First-principles data

Tl2(HF2)F (Immm) by r2SCAN+rVV10 → mean Bader basin volume (Tl) 29.4 Å³, mean Bader basin volume (H) 0.9 Å³, mean Bader basin volume (F) 15.9 Å³
Zr4CuSb7 (P4bm) by r2SCAN meta-GGA → states at the Fermi level per eV per atom of its element (Zr 4d) 0.75, states at the Fermi level per eV per atom of its element (Cu 3d) 0.090, states at the Fermi level per eV per atom of its element (Sb 5s) 0.016, states at the Fermi level per eV per atom of its element (Sb 5p) 0.19
bcc Ra by r2SCAN meta-GGA → formation energy 0.00 eV/atom
Y3Au2Zn (P4/mmm) by r2SCAN meta-GGA → states at the Fermi level 0.57 per eV per atom
Y2IrSn4 (Amm2) by r2SCAN meta-GGA → states at the Fermi level per eV per atom of its element (Y 4d) 0.53, states at the Fermi level per eV per atom of its element (Ir 5d) 0.53, states at the Fermi level per eV per atom of its element (Sn 5s) 0.059, states at the Fermi level per eV per atom of its element (Sn 5p) 0.30
triclinic C18H12AuS12 (#2) by r2SCAN+rVV10 → elastic constant (C45) -3.5 GPa, elastic constant (C46) -1.4 GPa, elastic constant (C56) 3.8 GPa
monoclinic Ba3P2S8 (#14) by r2SCAN + SOC → valence spin splitting 0.00 meV, valence spin splitting coefficient α 0.00 eV Å, conduction spin splitting 0.00 meV, conduction spin splitting coefficient α 0.00 eV Å
hexagonal CaCo3Rh3As4 (#187) by r2SCAN meta-GGA → states at the Fermi level per eV per atom of its element (Ca 3d) 0.20, states at the Fermi level per eV per atom of its element (Co 3d) 0.52, states at the Fermi level per eV per atom of its element (Rh 4d) 0.45, states at the Fermi level per eV per atom of its element (As 4s) 0.012, states at the Fermi level per eV per atom of its element (As 4p) 0.29
K5AuO2Br2 (Pbam) by r2SCAN+rVV10 shifted to the HSE06 gap → refractive index at 589 nm (along a) 1.79, refractive index at 589 nm (along b) 1.80, refractive index at 589 nm (along c) 1.75
Na2MnNpSe4 (P2/m) by r2SCAN shifted to the HSE06 gap → refractive index at 589 nm (at 42° from c) 2.47, refractive index at 589 nm (at 23° from a) 2.78, refractive index at 589 nm (along b) 2.75
monoclinic C8H5FeNO2S (#11) by r2SCAN+rVV10 shifted to the HSE06 gap → refractive index at long wavelengths 1.83, electronic permittivity 3.35, refractive index at 589 nm 1.87, birefringence at long wavelengths 0.144, birefringence at 589 nm 0.170, Abbe number 28
GaAl2VO6 (R3) by r2SCAN+U → field gradient Vzz (Ga) 2.95 ×10²¹ V/m², field gradient's asymmetry (Ga) 0.00, quadrupole coupling size (Ga) 12.2 MHz, highest NQR line (Ga) 6.09 MHz, field gradient Vzz (V) 9.50 ×10²¹ V/m², field gradient's asymmetry (V) 0.01